| Crystal | Symmetry | System | Method | Remark | Atomic volume [A^3/atom] |
|---|---|---|---|---|---|
| NiRh₂InC | P4/mmm | - | GGA-PBEsol | - | 12.7 |
| Al₃In₄P₂Sb₅ | R3m | - | r²SCAN | - | 29.9 |
| NaAgH3 | I4/mmm | - | PET-OMat-S (machine-learned potential) | - | 10.7 |
| AlCd₂NaSe₄ | I4̄ | at 2 GPa | GGA-PBEsol | - | 26.2 |
| ordered Hf₀.₅Zr₁.₅NbN₃ | P6̄m2 | - | PET-MAD-S 1.6 (machine-learned potential) | - | 11.5 |
| InCuNi₂ | P4/mmm | - | LDA | - | 12.3 |
| Cu₂LiAu | P4/mmm | - | HSE | - | 13.5 |
| AlZnTa₂ | Amm2 | - | HSE | - | 16.3 |
| ordered RbCaAs₀.₅Sb₀.₅ | P4mm | - | PBEsol+D3(BJ) | - | 34.6 |
| Ru₃Cr | Pm3̄m | - | HSEsol | - | 12.6 |
| MnSnBa₂O₆ | Fm3̄m | - | HSE | not the ground state | 12.8 |
| RhRuBaP₂ | I4̄m2 | - | TPSS | - | 19.8 |